First-principles data

| formula | symmetry | method | K<sub>0</sub> [GPa] |
|---|---|---|---|
| Co<sub>4</sub>As<sub>4</sub>SeS<sub>3</sub> | R3 | PBE0-1/3 | 137 |
| Rh<sub>2</sub>CuAl<sub>3</sub> | P3m1 | PET-MAD-S 1.6 (machine-learned potential) | 135 |